Simulation summary

| formula | space group | theory | mean bond length between the Hf site and its 6 nearest neighbours [angstrom] |
|---|---|---|---|
| CdHfO3 | C2/m | PBEsol | 2.098 |